* ordered Sn₀.₅Ge₀.₅N (space group Ima2), under biaxial strain of +0.5% in the (001) plane: HSE06@PBE calculated band gap 1.13 eV
* Pb₂SeSO₆ (space group Pm), under biaxial strain of -1% in the (010) plane: DFT-PBEsol volume 14.8 Å³/atom
* Cu₂AgCo (space group P4/mmm), 7.5 GPa: DFT-PBEsol magnetic moment 0.40 μB/atom
* In₃As₂Sb (space group I4̄m2): DFT (LDA) formation energy -0.16 eV/atom